compound, space group, system, functional, remark, result
Sn2 cluster adsorbed on clean ZrN(100), -, "lowest-lying isomer found, unreacted with the support", GGA-PBEsol, the same calculation in r2SCAN+rVV10 missed its lab check, "island binding energy per atom with respect to well-separated adatoms (> 0 if bound) 0.02 eV; reaction energy for cluster(N) → cluster(N−1) + isolated adatom, all adsorbed 0.05 eV"
rutile TiO2 with 1 La for Ti and 1 interstitial Li in 16 formula units, -, "lowest arrangement found, stress-free, space group P1, the ideal rutile cell's axes a ≤ b", PBEsol on r²SCAN+rVV10 geometries, this method missed its lab check; the rutile cell is partly reconstructed; the rutile cell can't hold a distortion that may lower it, aa component of the electronic dielectric tensor 6.58; ion-clamped dielectric constant along b 6.62; ε^∞_cc 7.88
germanium at the commensurate interface between Cu(111) and the Ta-terminated (0001) surface of trigonal Ta₂N, -, "1 solute per 0.72 nm², 13:9 surface unit cell match, twist angle 13.9°, Ta₂N strain -1.2% and -1.2%", r²SCAN, "this method missed its lab check; an idealized interface, with no sites tried inside the Ta2N; the conductor would break within itself first", "free-surface minus interface segregation energy per solute atom (Rice-Wang, negative = embrittling), with the solute on the Ta₂N fracture surface -0.65 eV; change in Griffith work of interfacial separation due to the solute, per unit area, solute on the Ta₂N free surface after cleavage -0.14 J/m²"
aqueous reaction of H₃PO₄ with Si(OH)₃–NH₂ (a molecular model of silicon nitride) to cleave the Si–N linkage, -, "6 added explicit waters, c(etchant) = 1 mol/L, along the associative path", ωB97M-V/SMD//B3LYP-D4, this method missed its lab check; ωB97M-V's Si-N barriers are far below those from measured etch rates, Gibbs free energy barrier at 25 °C (largest rise from the reactants or any preceding minimum) 26.8 kJ mol⁻¹; base-10 logarithm of the per-bond Eyring rate in s⁻¹ at 25 °C and an etchant concentration of 1 mol L⁻¹ 8.1
3C-SiC, -, "H-H pair (Hᵢ–Hᵢ), 3C polytype, charge 0, Cs symmetry, local vibrational mode: the 5th highest of 5, in a phonon gap", r²SCAN, "its lab check passed, but had no case like this", "deuterium isotope shift of the vibrational frequency in the harmonic approximation (both defect H atoms replaced by D) -26.1 cm-1; ratio of harmonic wavenumbers before and after replacing both H atoms in the defect with deuterium 1.039; Δν_harm (¹²C→¹³C, one C at 1.08 Å from defect H) -12.3 cm-1"
hexagonal GaN, -, "Mn-B pair (Mn_{Ga}–B_{Ga}), charge 0, spin 2, about C1 symmetry, nucleus: Ga with 4 N at 1.94 to 1.96 Å, 3.24 Å from the atom with the most spin", DD-PBE0 on HSE06 geometries, -, e²qQ/h for ⁶⁹Ga 3.11 MHz; site spin magnetisation (Voronoi-cell integration) 0.010 electrons
"aqueous cleavage of the Si-Si bond of Si(OH)-Si at a corner of a ten-atom cage cut from silicon and capped with H, as on a (111) face (a cluster model of silicon) by acid hydrolysis with H3O⁺", -, "direct reaction in 1 M etchant without forming an adduct, 3 extra explicit solvent waters", ωB97M-V/SMD//B3LYP-D4, "this method missed its lab check; probably too high, as the hydronium must stay beside the bond", Gibbs free energy barrier at 25 °C (largest rise from the reactants or any preceding minimum) 154.4 kJ mol⁻¹; base-10 logarithm of the per-bond Eyring rate in s⁻¹ at 25 °C and an etchant concentration of 1 mol L⁻¹ -14.3; dilute-limit log k at 25 °C (k = second-order Eyring rate constant per bond in M⁻¹ s⁻¹) -14.3
Co(CH₂CHCH₂)(CO)₃(a) → Co(CH₂CHCH₂)(CO)₂(a) + CO(a) on Si-terminated CoSi₂(111) with 2.7 adsorbed N(CH₃)₂ per nm², -, 1.49 nm² surface supercell, harmonic transition-state theory on RPBE//rev-vdW-DF2, "the path may rise further; any barrier to entering the layer is left out; only an estimate, as no saddle converged; may be too fast, as any rise to the separated fragments isn't counted", "log10 of the reactive sticking probability at 300 °C, assuming no blocking by the layer -20.3"
zincblende ZnSe, No. 216, "Sr substitutional on Zn, using elemental reference phases for the atomic chemical potentials", HSE06, not checked against measurements, defect formation energy at mid-gap -0.71 eV; equilibrium charge state for a mid-gap Fermi level 0.00 e; defect formation energy at the valence band maximum (q = 0) -0.71 eV
SiH₃N(CH₃)₂ on Ni/Si-terminated NiSi(111) with 6.9 preadsorbed Cl atoms/nm², -, 1.16 nm² surface supercell, rev-vdW-DF2, -, nearest-neighbour H_ads–Ni_surf distance 1.64 Å; longest C-N bond length in the adsorbate 1.46 Å; internal N-Si bond length of the adsorbate 1.71 Å; longest Si-H bond length in the adsorbate 1.59 Å
bare Ru(0001) surface, -, "O atom (bonded to C and Hf) of intact adsorbed Hf(OtBu)4, areal coverage of 0.63 per square nanometer", PBEsol ΔSCF on r²SCAN+rVV10 geometries, not checked against measurements, "core-level O 1s binding-energy shift (relative to O bonded to C and Hf in gaseous Hf(OtBu)4, after adding the adsorbate-free surface's work function) -0.18 eV"
SrIrO₃(001)/wz-Al₀.₆₇Sc₀.₃₃N(0001)/SrIrO₃(001) heterostructure in short circuit with IrO₂ electrode termination at both interfaces, -, "8 cation planes thick, ordered alloy with zigzag chains of the rarer cation, cubic perovskite SrIrO3 strained to fit the film, single domain, polarity named as it started, at the interface that the polarization points away from", r²SCAN+rVV10, "not checked against measurements; the electrode is strained by up to 5.1%; the film didn't stay uniform, so its phase and any polarization are only the starting ones; an electrode reconstructed; an interface reacted; the film reconstructed here", "areal number density of film Al to electrode O contacts 4.8 per nm²; shortest contact distance between film Al and electrode O atoms 1.74 Å; avg. contact length, film Al to electrode O 1.78 Å; areal number density of film N to electrode Ir contacts 10.9 per nm²; shortest contact distance between film N and electrode Ir atoms 1.82 Å; avg. contact length, film N to electrode Ir 2.05 Å"
a-InGaZnO (In:Ga:Zn = 2:1:3), -, "In atom (bonded to 6 O; 3.81 Å from the defect) at an O vacancy (charge +2; the missing O was bonded to 3 In and 1 Zn; nearest metals In at 2.2 Å, Zn at 2.4 Å, In at 2.4 Å, In at 2.5 Å and Zn at 2.8 Å)", HSE06 on r²SCAN geometries, "such values missed their lab check, which had only other elements; a learned potential made the glass", indium-115 quadrupolar coupling C_Q -114 MHz
alpha-quartz GeO2, P3121, "Y on Ge's site, charge +2, spin 3/2, about C1 symmetry, nucleus: O with 1 Ge at 1.83 Å and 1 Y at 2.27 Å, 2.92 Å from the atom with the most spin", PBEsol on HSE06 geometries, "a lower, rearranged state exists; a state with opposed spins is lower; the ground state is unsure", isotropic hyperfine interaction with the oxygen-17 nucleus -7.49 MHz; electron–nuclear dipolar coupling constant T for ¹⁷O (A∥ = A_iso + 2T) -30.2 MHz; ¹⁷O quadrupole coupling constant -8.73 MHz; site spin magnetisation (Voronoi-cell integration) 0.622 electrons
the gas-phase protolysis MoO2(acac)2 + H2O2 → MoO2(acac)(OOH) + Hacac, -, "Hacac: acetylacetone (enol), acac: acetylacetonate", transition-state theory with Eckart tunneling on ωB97M-V//ωB97X-D3(BJ), this method missed its lab check on rates, "log10 per-collision reaction probability (HPL, 100 °C) -6.0; log10 per-collision reaction probability (HPL, 200 °C) -5.9; log10 per-collision reaction probability (HPL, 300 °C) -5.8; log10 per-collision reaction probability (HPL, 400 °C) -5.7"
hexagonal La₂O₃, No. 164, "Zn substitutional on La, charge state +1, S = 1, approximately Cs symmetry", PBEsol on HSE06 geometries, "a lower, rearranged state exists", spin population summed over all La atoms -0.02 electrons; spin population summed over all O atoms 2.02 electrons; spin population summed over all Zn atoms 0.00 electrons